{"compound": "inverse Heusler Fe2CoSi", "space_group": "F-43m", "system": "(100) surface, ending in half a plane of FeSi over FeCo", "method": "r2SCAN meta-GGA", "outward relaxation of surface Fe atoms relative to the slab center [angstrom]": -0.04, "outward relaxation of surface Si atoms relative to the slab center [angstrom]": -0.09}
{"compound": "monoclinic Ba2 Ca1 In2 P4", "space_group": "C2/m", "system": "(010) face, Ba2 Ca1 In2 P4 termination above Ba2 Ca1 In2 P4", "method": "r²SCAN+rVV10", "outward relaxation of surface Ca atoms relative to the slab center [angstrom]": -0.26, "outward relaxation of surface Ba atoms relative to the slab center [angstrom]": -0.07, "outward relaxation of surface In atoms relative to the slab center [angstrom]": 0.64}
{"compound": "orthorhombic Cl4 Na2 Ti1", "space_group": "Pbam", "system": "(010) face, Cl termination above Na", "method": "r²SCAN+U", "outward relaxation of surface Cl atoms relative to the slab center [angstrom]": -0.10}
{"compound": "SrRhPt", "space_group": "Imma", "system": "(101) surface, ending in half a plane of Rh over Sr", "method": "r2SCAN meta-GGA", "outward relaxation of surface Rh atoms relative to the slab center [angstrom]": -0.22}
{"compound": "orthorhombic Ge1 Na1 O4 Y1", "space_group": "Pnma", "system": "(101) face, a half-occupied layer of Na termination above 3 O", "method": "r2SCAN meta-GGA", "outward relaxation of surface Na atoms relative to the slab center [angstrom]": -0.30}
{"compound": "monoclinic Ag1 La2 Sn2", "space_group": "C2/m", "system": "(001) face, Sn termination above Ag", "method": "r2SCAN meta-GGA", "outward relaxation of surface Sn atoms relative to the slab center [angstrom]": -0.27}
{"compound": "hexagonal As1 Mn1 Ru1", "space_group": "P-62m", "system": "(10-10) face, Mn termination above As", "method": "r2SCAN meta-GGA", "outward relaxation of surface Mn atoms relative to the slab center [angstrom]": -0.17}
{"compound": "tetragonal Cd3 Mg2 S4 Te1", "space_group": "I-4m2", "system": "(001) face, a half-occupied layer of Te termination above Cd", "method": "r²SCAN+rVV10", "outward relaxation of surface Te atoms relative to the slab center [angstrom]": 0.26}
{"compound": "orthorhombic Ga2 Rh1 Sc1", "space_group": "Cmcm", "system": "(010) face, Sc termination above 2 Ga", "method": "r2SCAN meta-GGA", "outward relaxation of surface Sc atoms relative to the slab center [angstrom]": -0.31}
{"compound": "tetragonal Al2 Si1 Te1", "space_group": "I-42d", "system": "(001) face, a half-occupied layer of Al termination above SiTe", "method": "r²SCAN+rVV10", "outward relaxation of surface Al atoms relative to the slab center [angstrom]": -1.53}
{"compound": "rhombohedral Ba3 O9 Sc4", "space_group": "R-3m", "system": "(02-27) face, Ba (out of Ba3 O9 Sc4) termination above Ba2Sc4O9 (out of Ba3 O9 Sc4) and Ba3 O9 Sc4", "method": "r2SCAN meta-GGA", "outward relaxation of surface Ba atoms relative to the slab center [angstrom]": -0.19}
{"compound": "orthorhombic C2 Ca1 O4", "space_group": "Pmna", "system": "(100) face, 2 O termination above C", "method": "r2SCAN meta-GGA", "outward relaxation of surface O atoms relative to the slab center [angstrom]": -0.07}
{"compound": "Mo3S3I", "space_group": "R-3", "system": "(01-12) surface, ending in I (out of MoI) over S, Mo (out of MoI) and Mo", "method": "r2SCAN meta-GGA", "outward relaxation of surface I atoms relative to the slab center [angstrom]": 0.08}
{"compound": "triclinic Cu1 O4 Sr1", "space_group": "P-1", "system": "(001) face, O termination above O and SrO", "method": "r2SCAN meta-GGA", "outward relaxation of surface O atoms relative to the slab center [angstrom]": 0.16}
{"compound": "hexagonal Ru2 Sc1", "space_group": "P63/mmc", "system": "(0001) face, a half-occupied layer of Ru termination above Sc", "method": "r2SCAN meta-GGA", "outward relaxation of surface Ru atoms relative to the slab center [angstrom]": -0.21}
{"compound": "BaZnF4", "space_group": "Cmc21", "system": "(110) surface, ending in F over Zn", "method": "r2SCAN meta-GGA", "outward relaxation of surface F atoms relative to the slab center [angstrom]": 0.30}